First-principles data

| crystal | case | method | remark | In 1s BE shift (initial state only) vs. mean In BE of the defect-free film [eV] | initial-state In 1s core-level binding energy shift relative to the same atom in the defect-free structure [eV] |
|---|---|---|---|---|---|
| amorphous In-Zn mixed oxide with a molar In-to-Zn ratio of 2:1 | In atom (bonded to 4 O and 1 H; to 5 O without the defect; 2.14 Å from the defect) at an O vacancy holding two H (charge +2; as one H on metal and a hydroxyl; the missing O was bonded to 4 In; nearest metals In at 2.1 Å, In at 2.2 Å, In at 2.7 Å, In at 3.1 Å and In at 3.5 Å) | r²SCAN | not checked against measurements; a learned potential made the glass; without the cell's charged background, about 0.2 eV higher per unit of positive charge; with the core hole its sign may differ | 0.17 | 0.42 |
| amorphous In-Ga oxide (In:Ga = 1:1) | In atom (bonded to 7 O; to 6 O without the defect; 3.91 Å from the defect) at an O vacancy (charge +2; the missing O was bonded to 3 In and 1 Ga; nearest metals Ga at 2.0 Å, In at 2.3 Å, In at 2.5 Å, In at 2.7 Å and In at 3.3 Å) | r²SCAN | not checked against measurements; a learned potential made the glass; without the cell's charged background, about 0.2 eV higher per unit of positive charge; with the core hole its sign may differ | 0.52 | 0.07 |
| amorphous In-Ga-Zn oxide (In:Ga:Zn = 3:1:1) | In atom (bonded to 6 O; to 5 O without the defect; 2.65 Å from the defect) at interstitial H (charge -1; as a hydroxyl; nearest metals Zn at 2.5 Å, Ga at 2.5 Å, Zn at 2.5 Å, In at 2.6 Å and In at 2.8 Å) | r²SCAN | not checked against measurements; a learned potential made the glass; it may ionize in a larger cell; metals trap two of the electrons, and in HSE06 such forms are almost never as stable as charge +1; includes a lasting rearrangement of the glass; without the cell's charged background, about 0.2 eV higher per unit of positive charge; with the core hole its sign may differ | 0.35 | -0.16 |
| InGaZnO4 with an amorphous structure | In atom (bonded to 6 O; 3.08 Å from the defect) at interstitial H (charge +1; as a hydroxyl; nearest metals Ga at 2.4 Å, Zn at 2.5 Å, Zn at 2.7 Å, Zn at 2.8 Å and Ga at 2.9 Å) | r²SCAN | not checked against measurements; a learned potential made the glass; includes a lasting rearrangement of the glass; without the cell's charged background, about 0.2 eV higher per unit of positive charge; with the core hole its sign may differ | 0.06 | -0.13 |
| a-InGaZnO (In:Ga:Zn = 2:2:1) | In atom (bonded to 5 O; 3.30 Å from the defect) at interstitial H (charge -1; as H on metal; nearest metals Ga at 1.8 Å, In at 1.9 Å, Ga at 2.8 Å, In at 3.1 Å and In at 3.3 Å) | r²SCAN | not checked against measurements; a learned potential made the glass; usually not the lowest form at this charge; without the cell's charged background, about 0.2 eV higher per unit of positive charge; with the core hole its sign may differ | 0.33 | -0.05 |
| a-InGaZnO (In:Ga:Zn = 4:1:1) | In atom (bonded to 5 O; 3.48 Å from the defect) at an O vacancy holding one H (charge +1; as H on metal; the missing O was bonded to 3 In and 1 Ga; nearest metals In at 2.2 Å, In at 2.3 Å, Zn at 2.8 Å, In at 2.8 Å and Ga at 3.3 Å) | r²SCAN | not checked against measurements; a learned potential made the glass; without the cell's charged background, about 0.2 eV higher per unit of positive charge; with the core hole its sign may differ | -0.22 | 0.01 |
| a-InGaZnO (In:Ga:Zn = 5:1:6) | In atom (bonded to 5 O; to 6 O without the defect; 2.45 Å from the defect) at an O vacancy (charge +2; the missing O was bonded to 2 In and 1 Zn; nearest metals Zn at 2.1 Å, In at 2.4 Å, In at 2.4 Å, Zn at 3.0 Å and In at 3.3 Å) | r²SCAN | not checked against measurements; a learned potential made the glass; includes a lasting rearrangement of the glass; without the cell's charged background, about 0.2 eV higher per unit of positive charge; with the core hole its sign may differ | 0.27 | 0.25 |
| a-InGaZnO (In:Ga:Zn = 2:1:1) | In atom (bonded to 5 O; 2.03 Å from the defect) at an O vacancy (charge +2; the missing O was bonded to 1 In, 1 Ga and 2 Zn; nearest metals Zn at 1.9 Å, Ga at 2.0 Å, In at 2.0 Å, Zn at 2.7 Å and Zn at 3.7 Å) | r²SCAN | not checked against measurements; a learned potential made the glass; includes a lasting rearrangement of the glass; without the cell's charged background, about 0.2 eV higher per unit of positive charge; with the core hole its sign may differ | 0.13 | 0.39 |
| amorphous In-Ga-Zn oxide (In:Ga:Zn = 10:1:1) | In atom (bonded to 6 O; to 5 O without the defect; 3.09 Å from the defect) at interstitial H (charge -1; as a hydroxyl; nearest metals Ga at 2.4 Å, In at 2.4 Å, Zn at 2.6 Å, In at 2.8 Å and In at 3.1 Å) | r²SCAN | not checked against measurements; a learned potential made the glass; metals trap two of the electrons, and in HSE06 such forms are almost never as stable as charge +1; includes a lasting rearrangement of the glass; without the cell's charged background, about 0.2 eV higher per unit of positive charge; with the core hole its sign may differ | -0.11 | -0.06 |
| amorphous In-Ga mixed oxide with a molar In-to-Ga ratio of 3:1 | In atom (bonded to 5 O and 1 H; to 6 O without the defect; 2.02 Å from the defect) at an O vacancy holding one H (charge +1; as H on metal; the missing O was bonded to 3 In and 1 Ga; nearest metals In at 2.1 Å, In at 2.4 Å, In at 2.5 Å, Ga at 3.2 Å and Ga at 3.4 Å) | r²SCAN | not checked against measurements; a learned potential made the glass; includes a lasting rearrangement of the glass; without the cell's charged background, about 0.2 eV higher per unit of positive charge; with the core hole its sign may differ | 0.66 | 0.38 |
| a-InGaZnO (In:Ga:Zn = 4:2:3) | In atom (with a share of the trapped electrons; neighbours O at 2.13, 2.23, 2.25 and 2.27 Å; nearest metal Zn at 2.78 Å; 1.54 Å from the defect) at an O vacancy holding one H (charge -1; as H on metal; the missing O was bonded to 2 In and 2 Ga; nearest metals In at 1.5 Å, Zn at 1.7 Å, In at 2.3 Å, Ga at 2.8 Å and Ga at 3.7 Å) | r²SCAN | not checked against measurements; a learned potential made the glass; metals trap two of the electrons, and in HSE06 such forms are almost never as stable as charge +1; without the cell's charged background, about 0.2 eV higher per unit of positive charge; with the core hole its sign may differ | 0.60 | 0.59 |
| a-InGaZnO (In:Ga:Zn = 1:1:2) | In atom (bonded to 5 O; 3.61 Å from the defect) at interstitial H (charge +1; as a hydroxyl; nearest metals Zn at 2.2 Å, Zn at 2.5 Å, Zn at 2.5 Å, In at 2.7 Å and Zn at 3.1 Å) | r²SCAN | not checked against measurements; a learned potential made the glass; without the cell's charged background, about 0.2 eV higher per unit of positive charge; with the core hole its sign may differ | 0.39 | 0.05 |
| amorphous In-Ga-Zn oxide (In:Ga:Zn = 3:1:2) | In atom (bonded to 6 O; 2.57 Å from the defect) at an O vacancy (charge 0; the missing O was bonded to 3 In; nearest metals In at 1.3 Å, In at 1.9 Å, In at 2.6 Å, In at 3.6 Å and Zn at 3.8 Å) | r²SCAN | not checked against measurements; a learned potential made the glass; with the core hole its sign may differ | 0.52 | 0.61 |
| amorphous In-Ga-Zn oxide (In:Ga:Zn = 5:1:3) | In atom (bonded to 5 O; to 6 O without the defect; 3.48 Å from the defect) at interstitial H (charge -1; as H on metal; nearest metals In at 1.8 Å, Zn at 1.9 Å, In at 2.3 Å, Ga at 2.5 Å and Zn at 3.4 Å) | r²SCAN | not checked against measurements; a learned potential made the glass; usually not the lowest form at this charge; without the cell's charged background, about 0.2 eV higher per unit of positive charge; with the core hole its sign may differ | -0.33 | 0.09 |
| amorphous In-Zn mixed oxide with a molar In-to-Zn ratio of 1:3 | In atom (bonded to 6 O; 3.43 Å from the defect) at interstitial H (charge -1; as H on metal; nearest metals Zn at 1.8 Å, Zn at 1.9 Å, In at 2.1 Å, Zn at 2.9 Å and Zn at 3.0 Å) | r²SCAN | not checked against measurements; a learned potential made the glass; usually not the lowest form at this charge; without the cell's charged background, about 0.2 eV higher per unit of positive charge; with the core hole its sign may differ | -0.21 | -0.10 |
| amorphous In-Ga mixed oxide with a molar In-to-Ga ratio of 2:1 | In atom (with a share of the trapped electrons; neighbours O at 2.12, 2.18, 2.34 and 2.49 Å; nearest metal In at 2.79 Å; 3.41 Å from the defect) at interstitial H (charge -1; as a hydroxyl; nearest metals Ga at 2.4 Å, In at 2.4 Å, Ga at 2.4 Å, In at 2.7 Å and Ga at 2.7 Å) | r²SCAN | not checked against measurements; a learned potential made the glass; the structure isn't a minimum in HSE06; metals trap two of the electrons, and in HSE06 such forms are almost never as stable as charge +1; without the cell's charged background, about 0.2 eV higher per unit of positive charge; with the core hole its sign may differ | 0.41 | -0.23 |